DFT results

Li2MgSiTe4 (space group No. 82) by HSE12 → calculated smallest direct gap 2.965 eV
Hg6STe5 (space group No. 156) by rSCAN (remark: doubtful: it includes the strain energy of another functional's geometry) → formation energy -0.17 eV/atom
FeCo7 (space group Pmmm) by GAM → net magnetic moment 1.90 μB/atom
Sb2Sc2Se3Te3 (space group No. 160) by r2SCAN+D3(BJ) → volume 27.9 Å³/atom